Calculated properties

We ran r²SCAN on InNi2U2 in P4/mbm and found that its volume is 19.7 Å³/atom.